With DD-PBE0 on HSE06 geometries, we obtain for a nearest-neighbor Ta_Zr–La_Zr pair in monoclinic ZrO₂ (charge +1, spin 1/2, about C1 symmetry, nucleus: Zr with 7 O at 2.03 to 2.27 Å, 2.27 Å from the atom with the most spin) (remark: not checked against measurements; a lower, rearranged state exists) a C_Q(⁹¹Zr) of -22.8 MHz.